formula  space group  system  functional  remark  result
asymmetric Σ11 (441)/(-2-25) [1-10] tilt grain boundary in face-centered cubic rhodium  -  -  PBEsol  not checked against measurements; a lower structure may exist; the work of separation may be too high; may not be converged; may depend on the cell's size  separation energy 4.45 J/m^2
hydrogenated amorphous Si network (H12Si108) in which 10% of the atoms are H  -  reaction Si-Si + H2 → Si-H + H-Si of one molecule with one Si-Si bond, at one 2.43 Å bond picked for a low product, with the attacked Si bonded to 4 Si, and the leaving Si to 4 Si at angles of 62°, 91° and 119° to the bond  r2SCAN on r2SCAN+rVV10 geometries  the same calculation in r2SCAN+rVV10 missed its lab check on reaction energies; a learned potential made the glass; some cells of the glass have a lower form  ΔE_rxn (vs. free molecule + empty glass, negative = favourable) -1.23 eV
W  Im-3m  in tension along [111], other stresses relaxed  RPBE  not checked against measurements  engineering tensile strain at peak stress 25 %
a free-standing (112) film of 6 cation layers cut from tetragonal (P42/nmc) ZrO2  -  indexed on a 3.6 × 3.6 × 5.2 Å cell, bare, held to its symmetry  r2SCAN+rVV10  not checked against measurements; keeps its phase only while its symmetry is held  ECoN in cation layer 1 from the surface (mean of both sides) 5.0; ECoN in cation layer 2 from the surface (mean of both sides) 7.0; ECoN in cation layer 3 from the surface (mean of both sides) 7.0
hydrogenated amorphous carbon (a-C:H) with 36% H (modelled as C96H54)  -  one CO2 molecule, at one cell's bottleneck, centred 1.79 Å from the nearest atom of the undisturbed glass, closest contact O to H 1.90 Å  rev-vdW-DF2 on r2SCAN+rVV10 geometries  not checked against measurements; the glass is a bond-switching model; for the intact gas, which may also react with the glass  ETS − E_gas for permeation (TS: highest point of the easiest path through the glass, gas: free-gas reference state) 1.25 eV; diffusion barrier (highest point on the lowest-barrier path through the glass, relative to the lowest-energy site) 1.71 eV
gas-phase dissociative ionization e⁻ + SiMe2(vinyl) → SiMe2 + C2H3⁺ + 2 e⁻  -  -  ωB97M-V//ωB97X-D3(BJ)  not checked against measurements  thermodynamic threshold energy at 0 K 11.45 eV
nickel monosilicide  Pnma  Pt substitutional on Si  RPBE + defect scattering theory  not checked against measurements  isotropic average of the dilute-limit defect resistivity per at.% 12.7 μΩ cm per at.%
amorphous Nb2O5  -  one Ne atom, at one cell's bottleneck, in a ring of 7 Nb and 7 O atoms, centred 1.17 Å from the nearest atom of the undisturbed glass, closest contact Ne to O 2.35 Å, at the transition state  r2SCAN+rVV10  a learned potential made the glass; bonds of the glass change; the top is approximate, as no saddle converged  atoms-in-molecules (AIM) charge on neon -0.04 e; max. atomic displ. (host atoms) 1.40 Å; strain energy E_strain of the host glass 0.57 eV; residual strain energy after gas removal 0.20 eV
gas-phase dissociative ionization e⁻ + C3H8 → nPr⁺ (rearranged) + H + 2 e⁻  -  parent molecule: propane  PBE0-D3(BJ)//ωB97X-D3(BJ)  -  thermodynamic threshold energy at 0 K 11.34 eV
Si atom adsorbed on the Si-terminated (0001) surface of CaSi2 (space group R-3m)  -  unreconstructed, termination with the lowest surface energy  RPBE  not checked against measurements; this ideal face wouldn't be stable in equilibrium  E_f^eff at 300 °C (relative to stoichiometric bulk) 0.09 eV
zinc(II) oxide  -  vanadium substitutional on Zn, defects of charge +3 at 1×10²⁰ cm⁻³, no scattering by free electrons or holes, mean over crystal directions  r2SCAN + T-matrix and Boltzmann transport  this method missed its lab check on dopants that give free carriers; the defect's scattering is probably a little low  phonon thermal conductivity kph at 300 K for a Casimir length of 20 nm 7.51 W/(m·K); phonon thermal conductivity kph at 300 K for a Casimir length of 100 nm 12.2 W/(m·K); phonon thermal conductivity kph at 300 K for a Casimir length of 1000 nm 18.7 W/(m·K)
Ru  P63/mmc  free-standing 1.71 nm thick (0001) film, 8 atomic layers, with 7.9 O atoms/nm² adsorbed in an ordered layer on the top face, 300 K, current along [11-20]  PBEsol on rescaled r2SCAN geometries  not checked against measurements  width-normalised Sharvin conductance GSh/W 26.9 G₀/nm; ballistic conductance per unit cross-sectional area 1.23 ×10¹⁵ S/m²; ballistic conductance per unit area relative to bulk 0.835; conductivity normalised by its bulk value at the same constant τ 0.588; ballistic conductance relative to the clean film along the same crystal direction 0.796
gaseous CuCl(vtms)  -  name: chloro(vinyltrimethylsilane)copper  binary-encounter-Bethe (BEB) theory on Hartree-Fock orbitals with an ωB97M-V threshold  not checked against measurements; its ionization threshold is unsure; Hartree-Fock's electronic state may differ from DFT's  maximum total electron-impact ionization cross section 21.3 Å²; electron energy at the ionization cross section maximum 80 eV
P21/m AuAl(010) with a flat, clean surface  -  primitive surface cell, cell with β = 92°  r2SCAN  not checked against measurements  interband reflection probability of electrons 0.17
the reaction O2* → 2 O* on Ir(111) precovered with 9.7 O per nm²  -  1.03 nm² cell  optB88-vdW//rev-vdW-DF2  not checked against measurements; the layer rearranges into a higher form than its reference, and a lower one may exist; the search may have missed a lower arrangement of the layer  ΔrE for separately adsorbed species -1.10 eV
aqueous cleavage of the Si-O bond of Si(OH)-O at a corner of the prism Si6O9, on the edge between its two triangles, whose other corners bear H (a cluster model of SiO2) by acid hydrolysis with H3O⁺  -  associative pathway, 3 additional explicit waters, etchant concentration 1 mol/L  LC-ωPBE-D3(BJ)/SMD//B3LYP-D4  this method missed its lab check; in ωB97M-V/SMD it lies below a neighboring minimum, so is no barrier from that side; probably too high, as the hydronium must stay beside the bond  Gibbs free energy change from the isolated reactants to the third transition state (coupled Si-O cleavage and H transfer) at 25 °C 98.7 kJ/mol
NH2 adsorbed on bare Ge(100), with buckled dimers (p(2×2))  -  coverage 0.78 per nm², intact  rev-vdW-DF2//r2SCAN+rVV10  the same calculation in r2SCAN+rVV10 missed its lab check  E_slab+ads − E_slab − E_ads,free -2.63 eV
an isolated pair of neutral Na and Os atoms  -  lowest electronic state found  scalar-relativistic r2SCAN  -  energy of the next electron configuration found above the lowest at 0.8 Å separation 0.06 eV; energy of the next electron configuration found above the lowest at 0.9 Å separation 0.14 eV; energy of the next electron configuration found above the lowest at 1 Å separation 0.08 eV; energy of the next electron configuration found above the lowest at 1.2 Å separation 0.33 eV; energy of the next electron configuration found above the lowest at 1.3 Å separation 0.44 eV; energy of the next electron configuration found above the lowest at 1.5 Å separation 0.87 eV
SiH3OCH(CH2N(CH3)2)(CH3) adsorbed on Cu(111)  -  -  rev-vdW-DF2  some starts fell apart, so it may be short-lived  adsorption-induced change in zero-point energy -0.05 eV; Bader charge on the adsorbate (net) 0.08 e; work function change upon adsorption at one adsorbate per 0.9 nm² -0.21 eV; wavenumber of the stiffest harmonic adsorbate mode 3039 cm⁻¹
the gas-phase reaction Pt(PMe3)4 → Pt(PMe3)3 + PMe3  -  -  PBE0-D3(BJ)  not checked against measurements  bond-breaking enthalpy at 298 K 114.2 kJ/mol; ΔS of reaction at T = 298 K and p = 1 bar 209 J/(mol K)
clean TiN(100)  -  tricarbonyl(trimethylenemethane)ruthenium adsorbed on a full inhibitor layer of hexanethiol (bound by HexSH → C6H13S* + ½ H2; 5.6 per nm²), less one molecule per cell,, 1.78 nm² supercell  r2SCAN+rVV10  its electronic state is in doubt  shortest intermolecular H···H contact (molecule to inhibitor) 2.18 Å; precursor Ru height above the top non-hydrogen atom of the undisturbed layer 2.0 Å; q_Bader of the adsorbed molecule -0.02 e
appearance of F⁺ from gaseous MoSF3 under electron impact (co-products: MoSF2 + 2 e⁻)  -  -  ωB97M-V//ωB97X-D3(BJ)  not checked against measurements  thermodynamic threshold energy at 0 K 22.00 eV
Mo_2 on clean W-terminated WC(0001)  -  most stable configuration found, no reaction with the surface  RPBE  the same calculation in r2SCAN+rVV10 missed its lab check  energy released per atom when isolated adatoms aggregate into the cluster (positive if exothermic) 0.12 eV; energy cost of splitting off one atom as an isolated adatom 0.23 eV; E/atom above the bulk metal 1.16 eV; cluster binding energy per atom with respect to atoms in vacuum (> 0 if bound) 4.49 eV
gallium(III) nitride  -  Ga self-interstitial, charge +2, spin 1/2, about C3v symmetry, nucleus: N with 4 Ga at 1.93 to 1.95 Å, 5.85 Å from the atom with the most spin, mean of 3 alike  HSE06  -  ¹⁴N principal hyperfine coupling constant (smallest in magnitude) 2.78 MHz; principal component of A(¹⁴N) with the second-largest magnitude 2.79 MHz; largest-magnitude principal value of the ¹⁴N hyperfine tensor 3.92 MHz; part of the ¹⁴N hyperfine constant a_iso due to core-electron spin polarization -0.31 MHz
gas-phase reaction Zr(NMe2)3(OtBu) → Zr(NMe2)2(OtBu) + NMe2  -  -  a collision-limit estimate on PBE0-D3(BJ)  not checked against measurements  upper-limit estimate of log10(k∞ / s⁻¹) at T = 200 °C -18.6; upper-limit estimate of log10(k∞ / s⁻¹) at T = 300 °C -11.9; upper-limit estimate of log10(k∞ / s⁻¹) at T = 400 °C -7.1
gas-phase reaction Hdmap → CH3N(CH3)CH2CHCH2 + H2O  -  Hdmap: 1-dimethylamino-2-propanol  ωB97M(2)//PBE0-D3(BJ)  the same calculation in ωB97M-V missed its lab check on main-group barriers  ΔH‡_298 (single step) 275.4 kJ/mol
N-Ga3 dangling bond near the polar Al0.25Ga0.75N/SiO2 interfaces  -  1.1 Å into the Al0.25Ga0.75N from its (000-1) nitrogen-face interface with SiO2 (interface 2)  r2SCAN  one site in one model; the same calculation in HSE06 failed its lab check on Si and SiC  thermodynamic charge transition level ε(0/-1) referenced to the Al0.25Ga0.75N valence band maximum 1.42 eV
nickel monoaluminide  Pm-3m  Ru substituting for Ni at the (110) antiphase boundary, displacement vector 1/2[1-11], after lateral displacement from the ideal structure  r2SCAN  not checked against measurements  segregation energy at the site closest to the fault plane (negative = bound) 0.188 eV; segregation energy at the lowest-energy site near the fault (negative = bound) -0.044 eV
monoclinic hafnium dioxide  -  O-site vacancy, charge -1, spin 1/2, on the O site with 4 Hf at a mean 2.20 Å, about C1 symmetry, nucleus: O with 3 Hf at 2.04 to 2.12 Å, 5.14 Å from the atom with the most spin  r2SCAN on HSE06 geometries  -  CQ(¹⁷O) -0.79 MHz; net unpaired spin inside the atomic Voronoi polyhedron 0.006 electrons
amorphous oxide with a metal composition of In:Ga:Zn = 4:1:1  -  O atom (bonded to 2 In and 1 Ga at 1.84 to 2.07 Å), defect-free, melt-quenched sample 2  LAK on r2SCAN geometries  such values missed their lab check; a learned potential made the glass  ¹⁷O quadrupolar coupling constant C_Q 5.01 MHz
amorphous Si3N4 with 4.3 NH2 and 4.3 NH per nm²  -  GeCl4 adsorbed, 1.16 nm² cell  transition-state theory on r2SCAN+rVV10  not checked against measurements; includes a surface proton's move; one patch of a glass that a learned potential made; the slab has a lower form  molecular desorption activation energy from the local Arrhenius slope at 250 °C 0.98 eV; log10 of the prefactor of molecular desorption in s⁻¹ at 250 °C 17.0; log10 of the rate constant for non-dissociative desorption in s⁻¹ at 150 °C 5.3; log10 of the rate constant for non-dissociative desorption in s⁻¹ at 250 °C 7.6; log10 of the rate constant for non-dissociative desorption in s⁻¹ at 350 °C 9.1; log10 of the rate constant for non-dissociative desorption in s⁻¹ at 450 °C 10.1
aluminium nitride  -  C–vacancy complex (C_N–V_Al), charge -1, spin 1/2, about Cs symmetry, nucleus: C with 3 Al at 1.93 to 1.94 Å, part of the defect, 3.4 Å from the atom with the most spin  r2SCAN on HSE06 geometries  this charge is never the stable one  net unpaired spin inside the atomic Voronoi polyhedron -0.014 electrons